DFT results

TiWCo4Al2 in P4/mmm (2 + 2 superlattice) was studied in rSCAN, where its mean density of states in a window of roughly ±0.4 eV centred on EF equals 0.397 states/eV per atom, its spin polarization near the Fermi level equals 81.82 % and its largest atomic spin magnetic moment equals 1.325 μB.
Within PBE, Hf1 N3 Nb1 Zr1 in P3m1 is found to have an atomic volume of 11.6 Å³/atom.